- Ti3WN6 (space group C2/m): r²SCAN mean atomic volume 13.8 Å³/atom
- In2SnO5 (space group P21/m): r2SCAN+rVV10 net spin moment 0.00 μB per atom
- Gd2VO5 (space group Pnma): r2SCAN+U heat of formation -3.40 eV/atom
- CuAl2SbO6 (space group C2/m): r2SCAN+rVV10 mean atomic volume 10.4 Å³/atom
- NbMnAuSnSi (space group Pmc21): r²SCAN net spin moment 0.45 μB per atom
- Mg3PN (space group R-3c): r²SCAN mass density 2.72 g/cm³, energy relative to competing phases -18 meV per atom, crystal binding energy relative to isolated atoms 3.55 eV/atom
- Al2HfSe5 (space group P-3m1): r2SCAN+rVV10 net spin moment 0.00 μB per atom
- NaMn2NS (space group P4mm): r²SCAN heat of formation -0.78 eV/atom
- Bi2Pa2NpHfO12 (space group Cm): HSE mass density 10.42 g/cm³, energy relative to competing phases 41 meV per atom
- Ta3N2 (space group P31m): r²SCAN net spin moment 0.00 μB per atom
- Ac2Mo2O7 (space group I41/a): r2SCAN+U mass density 7.93 g/cm³, energy relative to competing phases 41 meV per atom
- SnV2O5 (space group Pmmn): r2SCAN+U+rVV10 calculated energy band gap 1.94 eV